We ran HSE06 on a (010)-oriented surface of Ba$_{3}$In$_{2}$Bi$_{4}$ (space group C2/m, no. 12) (4.9 Å film) (remark: doubtful: this k-mesh is coarse for a metal) and found that its electron affinity χ is 2.83 eV.
In experiments on CdS (P63mc), the electron affinity is 4.5 eV (n-type). When a (11-20)-oriented surface of CdS (space group R3m, no. 160) (10.3 Å film) is calculated with r2SCAN+D3(BJ)-ATM, the electron affinity χ is 4.17 eV.
When a free-standing 2D crystal of MgMoO$_{4}$ (space group C2/c, no. 15) (2 layers) is calculated with r2SCAN+D3(BJ)-ATM, the electron affinity χ is 4.89 eV.
We ran HSE06 on a (11-20)-oriented surface of SrCaNF (space group R3m, no. 160) (5.4 Å film) and found that its electron affinity χ is 1.85 eV.
When the (11-20) surface of SrRh2O6 (space group P-31m) (7.8 Å film) is calculated with HSE06 (remark: doubtful: the cells may be in different spin or electronic states, so their differences needn't come from the stated change), the electron affinity χ is 5.80 eV.
We ran r2SCAN on a (010)-oriented surface of YAsSe (space group Pnma, no. 62) (7.7 Å film) and found that its electron affinity χ is 4.80 eV.
When a free-standing 2D crystal of PdSe$_{6}$I$_{2}$ (space group P-1, no. 2) (1 layer) is calculated with r2SCAN+D3(BJ)-ATM, the electron affinity χ is 4.51 eV.
When the (110) surface of In2AlP3 (space group Cmc21) (11.9 Å film) is calculated with PBEsol, the electron affinity χ is 3.83 eV.
When a (010)-oriented surface of RbSbS$_{2}$ (space group P-1, no. 2) (9.2 Å film) is calculated with HSE06, the electron affinity χ is 2.77 eV.
When a sheet of WMoSSe3 (space group P21/m) (2 layers) is calculated with r2SCAN+D3(BJ), the electron affinity χ is 3.74 eV.
We ran PBEsol on a (001)-oriented surface of Ca$_{2}$SiO$_{4}$ (space group C2/c, no. 15) (5.9 Å film) and found that its electron affinity χ is 2.50 eV.
When the (110) surface of NaTaN2 (space group I-42d) (3.8 Å film) is calculated with r2SCAN+D3(BJ)-ATM, the electron affinity χ is 2.81 eV.
We ran TM on a (11-20)-oriented surface of RbBiF$_{6}$ (space group R-3, no. 148) (15.7 Å film) and found that its electron affinity χ is 6.33 eV.
We ran PBEsol on a (11-20)-oriented surface of ordered Cs1.5Rb0.5KSb (space group P3m1) (9.2 Å film) and found that its electron affinity χ is 2.42 eV.
When a (110)-oriented surface of K$_{3}$NbSe$_{2}$Te$_{2}$ (space group Fmm2, no. 42) (8.1 Å film) is calculated with HISS, the electron affinity χ is 3.34 eV.
We ran LDA on the (110) surface of CaAg2TeSe4 (space group Imma) (5.7 Å film) and found that its electron affinity χ is 4.57 eV.
We ran PBEsol on a (110)-oriented surface of Cd$_{2}$SSe (space group I-42d, no. 122) (8.4 Å film) and found that its electron affinity χ is 4.35 eV.
We ran LDA on a free-standing 2D crystal of AgBSe$_{2}$ (space group P-1, no. 2) (1 layer) and found that its electron affinity χ is 4.19 eV.
When the (11-20) surface of HgZn3S3Te (space group P3m1) (4.0 Å film) is calculated with LDA, the electron affinity χ is 3.66 eV.
When the (110) surface of Ag2ZnSiS4 (space group Pmn21) (10.0 Å film) is calculated with mBEEF, the electron affinity χ is 3.40 eV.
When a free-standing 2D crystal of GeSbSe (space group C2/m, no. 12) (2 layers) is calculated with r2SCAN+rVV10, the electron affinity χ is 4.31 eV.
We ran PBEsol on a (11-20)-oriented surface of ScCuOS (space group R-3m, no. 166) (9.0 Å film) and found that its electron affinity χ is 3.73 eV.
We ran r2SCAN+rVV10 on a (11-20)-oriented surface of MgCuP (space group P6$_{3}$mc, no. 186) (9.9 Å film) (remark: doubtful: the cells may differ in a second way, such as a distortion that only some of them made, so their differences needn't come from the stated change) and found that its electron affinity χ is 3.12 eV.
When a (110)-oriented surface of cubic Rb$_{3}$Bi (15.8 Å film) is calculated with r2SCAN, the electron affinity χ is 2.27 eV.